DFT results

Within DFT-PBEsol, CsFeF₆ (space group R3̄m) is found to have a theoretical electronic band gap of 1.57 eV.